## 4H-polytype SiC(0001) with a full layer of H, one on each top Si atom, recoil ejection of SiH from the surface, kick 25° from the outward normal at a random open azimuth to the group SiH as a whole, which has 3 Si-C bonds to the surface and whose Si lies 1.49 Å below the highest atom, 0.98 nm² cell at 0 K, one trajectory after a recoil of 14.91 eV
r²SCAN molecular dynamics results
pull-back force on SiH at 83.75 fs: 0.38 eV/Å
pull-back force on SiH at 103.76 fs: 0.06 eV/Å